First-principles data

| Formula | Symmetry | Functional | Result |
|---|---|---|---|
| LaPd₂Au₂Zn | Cmmm | r²SCAN | field gradient Vzz (Au) -24.9 ×10²¹ V/m²; field gradient's asymmetry (Au) 0.11; quadrupole coupling size (Au) 330 MHz; highest NQR line (Au) 165 MHz |
| Sc₄Rh₂PtIn | R3̄m | r²SCAN | field gradient Vzz (Pt) 4.64 ×10²¹ V/m²; field gradient's asymmetry (Pt) 0.00 |
| TlNi₂IrO₆ | R3 | r2SCAN+U | field gradient Vzz (Ir) 6.48 ×10²¹ V/m²; field gradient's asymmetry (Ir) 0.00; quadrupole coupling size (Ir) 128 MHz; highest NQR line (Ir) 63.9 MHz |
| Co₅Ir | P6̄2m | r²SCAN | field gradient Vzz (Ir) -0.91 ×10²¹ V/m²; field gradient's asymmetry (Ir) 0.00; quadrupole coupling size (Ir) 18.0 MHz; highest NQR line (Ir) 9.02 MHz |
| CaLa₆Zn₂ | C2/m | r²SCAN | field gradient Vzz (Ca) 1.12 ×10²¹ V/m²; field gradient's asymmetry (Ca) 0.41; quadrupole coupling size (Ca) 1.11 MHz; highest NQR line (Ca) 0.233 MHz; field gradient Vzz (Zn) 1.22 ×10²¹ V/m²; field gradient's asymmetry (Zn) 0.36 |
| Eu2Ir3Ga9 | Cmcm | r²SCAN | field gradient Vzz (Eu) -3.23 ×10²¹ V/m²; quadrupole coupling size (Eu) 70.4 MHz; highest NQR line (Eu) 21.0 MHz |
| Os₂O₅ | C2/c | r²SCAN | field gradient Vzz (Os) 6.79 ×10²¹ V/m²; field gradient's asymmetry (Os) 0.37; quadrupole coupling size (Os) 141 MHz; highest NQR line (Os) 72.2 MHz |
| Sr₂PtGa | P2₁/m | r²SCAN | field gradient Vzz (Pt) -18.2 ×10²¹ V/m²; field gradient's asymmetry (Pt) 0.40 |
| VWRhPt | Pmmm | r²SCAN | field gradient Vzz (Pt) -4.35 ×10²¹ V/m²; field gradient's asymmetry (Pt) 0.91 |
| Y₃PtIn₃Si₂ | P6̄2m | r²SCAN | field gradient Vzz (Pt) 1.31 ×10²¹ V/m²; field gradient's asymmetry (Pt) 0.00 |
| BiInS2 | P21/m | r2SCAN+rVV10 | field gradient Vzz (Bi) 90.3 ×10²¹ V/m²; field gradient's asymmetry (Bi) 0.14; quadrupole coupling size (Bi) 922 MHz; highest NQR line (Bi) 153 MHz; field gradient Vzz (In) -7.01 ×10²¹ V/m²; field gradient's asymmetry (In) 0.64 |
| LaY₂Mg₃Ir₂Pt | Amm2 | r²SCAN | field gradient Vzz (La) -0.93 ×10²¹ V/m²; field gradient's asymmetry (La) 0.82; quadrupole coupling size (La) 4.63 MHz; highest NQR line (La) 0.921 MHz |
| Mo₂IrB₂ | P4/mbm | r²SCAN | field gradient Vzz (Ir) 5.09 ×10²¹ V/m²; field gradient's asymmetry (Ir) 0.00 |
| Ba₂AuZn₅ | Cmcm | r²SCAN | field gradient Vzz (Au) 31.3 ×10²¹ V/m²; field gradient's asymmetry (Au) 0.56; quadrupole coupling size (Au) 414 MHz; highest NQR line (Au) 217 MHz |
| La₃Pt₂AgIn₃ | P6̄2m | r²SCAN | field gradient Vzz (Pt) 42.8 ×10²¹ V/m²; field gradient's asymmetry (Pt) 0.00 |
| Pd₈AuGa₂ | C2/m | r²SCAN | field gradient Vzz (Au) -4.41 ×10²¹ V/m²; field gradient's asymmetry (Au) 0.69; quadrupole coupling size (Au) 58.4 MHz; highest NQR line (Au) 31.4 MHz |